Computed values

* wurtzite GaN doped with 16.7% Y on the cation sites, single-domain (0001) epitaxial film, +3% biaxial strain, alloy modeled by one Ga40Y8N48 SQS: r2SCAN+rVV10 (remark: not checked against measurements) elastic constant C11 253 GPa, elastic constant C12 103 GPa, elastic constant C13 98 GPa, elastic constant C33 248 GPa, elastic constant C44 86 GPa
* MoCp(NH) adsorbed on Mo/N-terminated β-Mo2N(001): rev-vdW-DF2 net Bader charge of the adsorbate -0.37 e, adsorption-induced work function shift Δφ for a surface area of 1.08 nm² per adsorbate -0.52 eV, wavenumber of the stiffest harmonic adsorbate mode 3386 cm-1
* amorphous In-Ga-Zn oxide (In:Ga:Zn = 3:1:2), O atom (bonded to 2 In, 1 Ga and 1 Zn at 1.88 to 2.39 Å), defect-free, quenched sample 5: r2SCAN with semicore states (remark: such values missed their lab check; a learned potential made the glass) electric quadrupole coupling constant C_Q of the O-17 nucleus 3.68 MHz
* gaseous Ge(SiH3)⁻, triplet, anion of: (silyl)germanium: ωB97X-D3(BJ) ZPE 0.636 eV, smallest harmonic wavenumber 325 cm-1, highest normal-mode frequency (harmonic) 2081 cm-1